r2SCAN predicts that CuBe2GaS4 (I-4) has a calculated minimum direct band gap of 2.48 eV.
r2SCAN predicts that B$_{2}$NiTa (Pnma) has a mass density of 11.46 g cm⁻³, an energy relative to competing phases of -49 meV/atom, an E$_{coh}$ of 6.92 eV per atom and a N(E$_{F}$) of 0.21 per eV per atom. Measurements on B2NiTa (phase not stated) find a density of 10.1 g/cm³.
r2SCAN gives the (101) surface of AlPt$_{2}$Zn (P4/mmm) an E$_{surf}$ of 1.5 J/m^2.
r2SCAN gives the (001) surface of C$_{3}$Cr$_{2}$Er$_{2}$ (C2/m) an E$_{vac}$ − E$_{F}$ of 2.6 eV.
r2SCAN+rVV10 gives the (10-13) surface of CdSb4Te7 (P-3m1) an E$_{surf}$ of 0.4 J/m^2.
HSEsol gives OSb$_{31}$Si$_{16}$Zn$_{16}$ (C2) a calculated band-gap energy of 0.0 eV.
HSE06 predicts that Y3Cu4W8AsO32 (C2) (no spin) has a calculated band-gap energy of 2.1 eV.
r2SCAN predicts that the (100) surface of LaRuGe3 (I4mm) has an E$_{surf}$ of 1.2 J/m^2.
r2SCAN predicts that the (010) surface of Ba$_{2}$O$_{4}$V (P2$_{1}$/c) has an E$_{surf}$ of 0.7 J/m^2.
r2SCAN gives the (11-1) surface of Mo6Fe3NiN2 (P21) an E$_{surf}$ of 2.7 J/m^2.
r2SCAN gives rock-salt LaTe (Fm$\bar{3}$m) a net magnetic moment μ of 0.0 μB/atom.
r2SCAN gives CaLaCr2O6 (Pmn21) a Wulff shape elongation of 1.08, a flatness of the equilibrium crystal habit of 1.054, a Wulff area fraction of the main facet family of 24 %, a surface energy weighted by Wulff facet area fractions of 1.36 J/m^2, a formation energy of a 5-nanometer particle of -2.823 eV per atom and a Wulff crystal sphericity of 0.97.
r2SCAN+rVV10 predicts that ClCsF$_{2}$ (R$\bar{3}$m) has a mean atomic volume of 21 Å3/atom.
r2SCAN gives Ga$_{3}$Ti$_{4}$Zn (Fmmm) a mass density of 6.30 g cm⁻³, an energy relative to competing phases of 12 meV/atom, an E$_{coh}$ of 4.06 eV per atom and a N(E$_{F}$) of 0.67 per eV per atom.
r2SCAN gives AsHfZr (Pnnm) a mean atomic volume of 20 Å3/atom.
r2SCAN predicts that Ca$_{2}$CoIrO$_{6}$ (P2$_{1}$/c) has a bulk modulus of 160 GPa.
r2SCAN predicts that the (101) surface of Ca$_{2}$Ga$_{2}$O$_{5}$ (Ima2) (remark: may be polar) has an E$_{surf}$ of 1.5 J/m^2.
r2SCAN predicts that BiPSc$_{2}$ (P6$_{3}$/mmc) has a bulk modulus of 80 GPa.
r2SCAN gives RbTiWO5F (Ima2) a formation energy of -2.8 eV per atom.
r2SCAN predicts that BiPd$_{5}$Se$_{2}$ (I4/mmm) has a mass density of 9.41 g cm⁻³, an energy relative to competing phases of 39 meV/atom and a N(E$_{F}$) of 0.45 per eV per atom.
r2SCAN predicts that AlCo$_{2}$Fe$_{2}$ (R$\bar{3}$m) (remark: 66% if the elements aren't told apart) has a Wulff area fraction of the main facet family of 34 %.
r2SCAN gives the (101) surface of O$_{9}$Sr$_{2}$V$_{5}$ (P4/mmm) an E$_{surf}$ of 1.7 J/m^2.
r2SCAN+rVV10, without spin-orbit coupling, averaged at 300 K, over all directions predicts that AgZn2InTe4 (I-42m) has a ⟨m$_{h}$*⟩ of 0.48 m₀.
r2SCAN predicts that Si$_{3}$Ti$_{2}$ (Fmmm) has a bulk modulus of 138 GPa.